Within PBE, Cs2NiPd2Se4 [Fmmm] is found to have an energy relative to the composition-weighted average of Cs₂Ni₃Se₄ and Cs₂Pd₃Se₄ in their Fmmm forms of -3.658 meV atom⁻¹, a Hill shear modulus of 5.14 GPa, an E_VRH of 13.91 GPa, a maximum zone-centre phonon frequency ω_max of the modelled cell of 291.2 1/cm, a Poisson's ratio νH in the Hill approximation of 0.354 and a longitudinal sound speed in the polycrystalline material of 2.106 km s⁻¹.